Crystal, Functional, Result
oxygen hop in the -1 charge state across the O-Si⁴⁺-O unit at site 38 of amorphous SiO2 sample E (123° and 116° Si-O-Si bridges), PET-MAD (a learned potential), formation energy referenced to the atom in crystalline Si and the host in the same charge state 3.97 eV; E_final − E_initial for the jump 0.542 eV
"one hydrogen atom moving along the Si⁰–Si⁺¹–O pathway (entry 16, with a 2.34 Å Si–Si bond and a 139° Si–O–Si angle) at the model A interface between (001) silicon and SiO2 in a system of charge +1", PET-MAD (a learned potential), formation energy referenced to the atom in crystalline Si and the host in the same charge state -0.174 eV; E_final − E_initial for the jump -0.281 eV
"As atom jumping along Si(0)–Si(III)–O in Si(111)/SiO2 interface model A (entry 13, d(Si–Si) = 2.34 Å, ∠Si–O–Si = 133°) at strain ε = -7.0% and charge q = -1", HSE06 hybrid DFT, formation energy referenced to the atom in crystalline Si and the host in the same charge state 1.44 eV; E_final − E_initial for the jump 3.14 eV
"Ca hopping along O-Si⁴⁺-O in amorphous SiO2, model A (around 111: Si-O-Si 150° and 136°) with charge +2", PET-MAD (a learned potential), formation energy referenced to the atom in crystalline Si and the host in the same charge state -4.17 eV; E_final − E_initial for the jump 0.00159 eV
"P hopping along Si³⁺-O-Si³⁺ at a Si(110)/SiO2 interface, model E (across 21: Si-O-Si 139°) with charge +1", "HSE06 (CP2K, on a learned potential's structure)", formation energy referenced to the atom in crystalline Si and the host in the same charge state 3.81 eV; E_final − E_initial for the jump -0.869 eV
"one boron atom moving along the Si⁰–Si⁺¹–O pathway (entry 27, with a 2.35 Å Si–Si bond and a 141° Si–O–Si angle) at the model A interface between (001) silicon and SiO2 in a system of charge +1", PET-MAD (a learned potential), formation energy referenced to the atom in crystalline Si and the host in the same charge state 2.85 eV; Em 1.12 eV